First-principles data

formula	symmetry	functional	result
Ga3Al2BP6	P3m1	BEEF-vdW	c13 39.86 GPa; c33 191.5 GPa; c44 48.60 GPa; isotropic Poisson ratio (VRH) 0.243; Vickers hardness HV from an empirical formula 7.961 GPa; speed of sound (longitudinal, polycrystalline) 6.891 km/s
Pb3Bi2Se6	R-3m	rev-vdW-DF2	c13 28.40 GPa; c33 53.44 GPa; c44 32.81 GPa; isotropic Poisson ratio (VRH) 0.249
LaSc2Zn	P4mm	DFT-PBEsol	c13 47.22 GPa; c33 68.57 GPa; c44 36.40 GPa; direction-averaged ωp 2.936 eV; ωp (basal plane) 3.248 eV; unscreened plasma frequency along c 2.181 eV
SrCa3S4	P4/mmm	DFT-PBEsol	c13 21.68 GPa; c33 134.3 GPa; c44 31.19 GPa; isotropic Poisson ratio (VRH) 0.227; speed of sound (longitudinal, polycrystalline) 6.130 km/s; transverse sound velocity vt of the polycrystalline aggregate 3.645 km/s
RuIr	P4/mmm	DFT-PBEsol	c13 243.7 GPa; c33 615.7 GPa; c44 293.8 GPa; isotropic Poisson ratio (VRH) 0.228; speed of sound (longitudinal, polycrystalline) 6.261 km/s; transverse sound velocity vt of the polycrystalline aggregate 3.716 km/s
Al2AsSb	P-4m2	DFT-PBEsol	c13 46.14 GPa; c33 92.06 GPa; c44 42.82 GPa; isotropic Poisson ratio (VRH) 0.270; Vickers hardness HV from an empirical formula 5.063 GPa; speed of sound (longitudinal, polycrystalline) 5.142 km/s
BaCa2Sb2	P-3m1	DFT-PBEsol	c13 22.59 GPa; c33 39.44 GPa; c44 24.85 GPa; isotropic Poisson ratio (VRH) 0.269; speed of sound (longitudinal, polycrystalline) 3.684 km/s; transverse sound velocity vt of the polycrystalline aggregate 2.071 km/s
BaCa2La	P4/mmm	DFT-r2SCAN	c13 13.51 GPa; c33 20.57 GPa; c44 15.90 GPa; isotropic Poisson ratio (VRH) 0.248; speed of sound (longitudinal, polycrystalline) 3.041 km/s; transverse sound velocity vt of the polycrystalline aggregate 1.760 km/s
K4Se3S	P3m1	DFT-PBEsol	c13 8.16 GPa; c33 19.33 GPa; c44 10.09 GPa; isotropic Poisson ratio (VRH) 0.261; speed of sound (longitudinal, polycrystalline) 3.238 km/s; transverse sound velocity vt of the polycrystalline aggregate 1.843 km/s
BaScSe2	R-3m	DFT-HSE06	c13 46.37 GPa; c33 105.2 GPa; c44 50.82 GPa; isotropic Poisson ratio (VRH) 0.250; speed of sound (longitudinal, polycrystalline) 4.494 km/s; transverse sound velocity vt of the polycrystalline aggregate 2.595 km/s
EuFeCoP2	I-4m2	DFT-PBEsol	c13 73.59 GPa; c33 83.05 GPa; c44 79.04 GPa; maximum spin magnetic moment on a single atom 6.665 μB; isotropic Poisson ratio (VRH) 0.213; speed of sound (longitudinal, polycrystalline) 5.172 km/s
RbLaSSe	R3m	DFT-PBEsol	c13 22.78 GPa; c33 56.76 GPa; c44 21.13 GPa; isotropic Poisson ratio (VRH) 0.261; speed of sound (longitudinal, polycrystalline) 3.856 km/s; transverse sound velocity vt of the polycrystalline aggregate 2.194 km/s